First-principles data

perovskite CaTiO3:Sr,Zr (1 Sr_Ca + 1 Zr_Ti per 8 f.u.), a single unstressed quasi-random cell
functional: r2SCAN+rVV10
remark: not checked against measurements; the perovskite cell's tilts and polarity may come from its cation order
E − 0.875 E(perovskite CaTiO3) − 0.125 E(perovskite SrZrO3): 64.7 meV per formula unit